First-principles data

FeRu$_{5}$Sn$_{6}$ (space group C2/m, no. 12)
functional: DFT (PBEsol)
Fe–neighbour distance averaged over the 10 closest atoms: 2.726 Å
Ru–neighbour distance averaged over the 10 closest atoms: 2.737 Å

Be$_{4}$Fe$_{3}$RuSi$_{4}$ (space group Imm2, no. 44)
functional: DFT (r2SCAN)
Fe–neighbour distance averaged over the 10 closest atoms: 2.370 Å